First-principles data

Q: What does HSE06 hybrid DFT give for monoclinic ZnCd2O3 in Cc, no. 9 (P = 10 GPa)?
A: The calculated band-gap energy is 1.26 eV.